DFT results

Q: What does r2SCAN give for Zn substituting for In in Pd4In3 [R-3] (1 in 12)?
A: The N(E) within ~0.4 eV of E_F is 0.364 states/eV per atom.

Q: What does PET-OMat-S (machine-learned potential) give for Zn3Cd5Hg2Se2Te8 [Pm]?
A: The bulk modulus is 37 GPa.

Q: What does SCAN give for Hg4PoTe3 [Pm-3m]?
A: The N(E) within ~0.4 eV of E_F is 0.533 states/eV per atom.

Task: estimate the PET-OMAD-S (machine-learned potential) result for AgCuLa2 [P4/mmm].
Answer: cell volume per atom 24.6 Å³/atom

Q: What does HSE06 give for N4PSbU4 [Cmmm]?
A: The calculated electronic band gap is 0.00 eV.

Q: What does PBEsol give for a neutral Ga-on-Au antisite (5-fold site) in Ba2Au3InGa4 [P-4m2] (30-atom cell)?
A: The N(E) within ~0.4 eV of E_F is 0.475 states/eV per atom.

Q: What does vdW-DF3-opt2 give for the S_N defect (next to 1 Hf and 5 Zr) in ordered Hf0.5Zr1.5N [Amm2] (substitution level 1/8)?
A: The N(E) within ~0.4 eV of E_F is 0.483 states/eV per atom.

Q: What does HSE03 give for Ca2CoO6W [Fm-3m] (remark: doubtful: the run may have ended in a false, metastable or unconverged electronic or spin state)?
A: The total magnetic moment per atom is 0.10 μB/atom.

Task: estimate the MACE-MPA-0 (machine-learned potential) result for BiGeNaTe3 [P3m1].
Answer: bulk modulus 31 GPa

Q: What does r²SCAN+D3(BJ) give for the Na_Ca defect in CaCl3K [Cmcm] (substitution level 1/6) (remark: doubtful: it includes the strain energy of another functional's geometry)?
A: The ΔE_sub is 5.23 eV.

Q: What does EAM (force field) give for AuPd4W [Pmmm]?
A: The Hill-averaged shear modulus G_H is 32.07 GPa, the aggregate Young's modulus Y (VRH) is 90.82 GPa, the Hill-averaged Poisson ratio is 0.416, the polycrystalline longitudinal sound velocity is 3.969 km s⁻¹, the v_t (polycrystal) is 1.505 km s⁻¹ and the Debye temperature (elastic) is 202.7 K.

Q: What does PBEsol give for a (110)-oriented L21 AlCu2Sc surface (thickness t = 8.7 Å)?
A: The N(E) within ~0.2 eV of E_F is 0.565 states/eV per atom.